DFT results

- low quartz (silicon(IV) oxide), O self-interstitial, charge 0, C1 symmetry, local vibrational mode: the 2nd highest of 2, mainly a stretch of Si-O, in a phonon gap: PBEsol at r²SCAN's lattice (remark: its lab check passed, but had no case like this; may lie within the host's longitudinal optical band) ω_harm 874 cm⁻¹
- otherwise H-saturated Ge(110) surface, band of the umbrella of CH3 bonded to Si (one mode per cell) at the reacting site after the step SiH3CH3(g) → SiH2CH3* + H* (at two bonded surface atoms (bare Ge and bare Ge)), 1.4 nm² surface cell: rev-vdW-DF2 (remark: the product may have lower forms) harmonic vibrational wavenumber ν̃ 1234 cm⁻¹
- (0001)-oriented α-Al2O3 with a hydroxylated surface (15.3 bridging OH sites/nm²), band of the bend of OH bonded to Mo (mixed with the Mo-O stretch of O bonded to Al and Mo; one mode per cell) at the reacting site after the step O-MoF5* + H2O → O-MoF4(OH)* + HF (earlier: MoF6 binds at O-H and loses F as HF), 1.4 nm² surface cell: rev-vdW-DF2 (remark: such values missed their lab check in r2SCAN+rVV10; the product may have lower forms) harmonic vibrational wavenumber ν̃ 783 cm⁻¹
- NH2/NH-terminated β-Si3N4(0001) (6.0 NH2 nm⁻², 6.0 NH nm⁻²), band of the rock of NH2 bonded to Si (2 modes per cell) at the reacting site before the step N-H* + Si(nPr)Cl3 → N-Si(nPr)Cl2* + HCl, 1.5 nm² surface cell: PBEsol (remark: such values missed their lab check in r2SCAN+rVV10; less sure, as it couples to atoms that were held) intensity-weighted harmonic frequency ΣI_iω_i/ΣI_i 849 cm⁻¹
- (-111) facet of monoclinic HfO2 hydroxylated to 2.3 terminal and 2.3 bridging OH sites per nm², band of the bend of OH bonded to two Hf (the highest in wavenumber of 3 such; one mode per cell) at the reacting site before the step O-HfCl3* + H2O → O-HfCl2(OH)* + HCl (earlier: HfCl4 binds at O-H and loses Cl as HCl), 1.3 nm² surface cell: PBEsol (remark: such values missed their lab check in r2SCAN+rVV10) harmonic vibrational wavenumber ν̃ 733 cm⁻¹
- diamond cubic Si (space group Fd-3m), O on Si's site, charge 0, C2v symmetry, local vibrational mode: the 2nd highest of 2, mostly of atoms other than the defect's O: PBEsol at r²SCAN's lattice harmonic vibrational frequency (64-site supercell, single k-point) 525 cm⁻¹
- gaseous SnO2, name: tin dioxide: ωB97X-D3(BJ) ω_1 (harmonic, 4 modes in ascending order) 172 cm⁻¹, ω_2 (harmonic, 4 modes in ascending order) 176 cm⁻¹, ω_3 (harmonic, 4 modes in ascending order) 825 cm⁻¹, ω_4 (harmonic, 4 modes in ascending order) 933 cm⁻¹
- 4H-carborundum, N interstitial defect adjacent to a P atom occupying a Si lattice site, 4H polytype, charge 0, Cs symmetry, local vibrational mode: the 2nd highest of 3: r2SCAN (remark: may lie within the host's longitudinal optical band) ω_harm 1002 cm⁻¹, harmonic LVM frequency (defect nitrogen as ¹⁵N instead of ¹⁴N) 993 cm⁻¹, wavenumber ν̃ in the harmonic approximation (C-13 rather than C-12 at a site 1.42 Å away from the defect's N) 987 cm⁻¹
- gaseous WOF2⁺, doublet, cation of: difluorooxotungsten: ωB97X-D3(BJ) ω_1 (harmonic, 6 modes in ascending order) 120 cm⁻¹, ω_2 (harmonic, 6 modes in ascending order) 202 cm⁻¹, ω_3 (harmonic, 6 modes in ascending order) 292 cm⁻¹, ω_4 (harmonic, 6 modes in ascending order) 787 cm⁻¹, ω_5 (harmonic, 6 modes in ascending order) 802 cm⁻¹, ω_6 (harmonic, 6 modes in ascending order) 1160 cm⁻¹
- zircon-type hafnium(IV) silicate, H interstitial defect adjacent to a F atom occupying an O lattice site, charge 0, C1 symmetry, local vibrational mode: the 3rd highest of 4, mostly of atoms other than the defect's H and F, in a phonon gap: RPBE at r²SCAN's lattice (remark: its lab check passed, but had no case like this) harmonic vibrational frequency (96-site supercell, single k-point) 828 cm⁻¹
- c-diindium trioxide, Zn atom occupying an In lattice site adjacent to a N atom occupying an O lattice site, charge +1, C1 symmetry, local vibrational mode: the only one, mainly a stretch of O-N: r2SCAN (remark: its lab check passed, but had no case like this) ω_harm 994 cm⁻¹, harmonic LVM frequency (defect nitrogen as ¹⁵N instead of ¹⁴N) 976 cm⁻¹, harmonic LVM frequency with one ¹⁶O located 1.39 Å from the defect N replaced by ¹⁸O 970 cm⁻¹
- gaseous LaHCl2⁻, doublet, anion of: dichlorohydridolanthanum: ωB97X-D3(BJ) ω_1 (harmonic, 6 modes in ascending order) 61 cm⁻¹, ω_2 (harmonic, 6 modes in ascending order) 187 cm⁻¹, ω_3 (harmonic, 6 modes in ascending order) 273 cm⁻¹, ω_4 (harmonic, 6 modes in ascending order) 279 cm⁻¹, ω_5 (harmonic, 6 modes in ascending order) 360 cm⁻¹, ω_6 (harmonic, 6 modes in ascending order) 1217 cm⁻¹
- gaseous ReO2Cl⁺, doublet, cation of: chlorodioxorhenium: ωB97X-D3(BJ) ω_1 (harmonic, 6 modes in ascending order) 149 cm⁻¹, ω_2 (harmonic, 6 modes in ascending order) 191 cm⁻¹, ω_3 (harmonic, 6 modes in ascending order) 356 cm⁻¹, ω_4 (harmonic, 6 modes in ascending order) 507 cm⁻¹, ω_5 (harmonic, 6 modes in ascending order) 1093 cm⁻¹, ω_6 (harmonic, 6 modes in ascending order) 1148 cm⁻¹
- bare AlN(10-10), band of the skeletal bend at Al bonded to four N (mixed with the rock of CH3 bonded to Al and Si; symmetric Si-C stretch of CH3 bonded to Si; the higher in wavenumber of 2 such; one mode per cell) at the reacting site after the step SiMe3(NMe2) → SiMe3* + NMe2*, 0.9 nm² surface cell: r²SCAN+rVV10 (remark: the product may have lower forms; less sure, as it couples to atoms that were held) harmonic vibrational wavenumber ν̃ 683 cm⁻¹